Simulation summary

A Se-for-S substitution in hexagonal Y2TeS (P63/mmc) (1-in-8 replacement) was studied in r²SCAN+SOC, where its substitution energy equals 0.57 eV.

Within MACE-MPA-0 (machine-learned potential), Au substituting for Co in CoNi3Al4 (P4/mmm) (1 in 8) is found to have a substitution energy of 1.08 eV.